DFT results

Within PBEsol, Rb₂PbGeBr₆ (space group R3̄, No. 148) (at 3 GPa) is found to have a lowest ω_opt(Γ) (< 0 if imaginary) of 12.19 1/cm.
Within HSE06, SrAgAs (space group P6̄m2, No. 187) is found to have a calculated band-gap energy of 0.00 eV.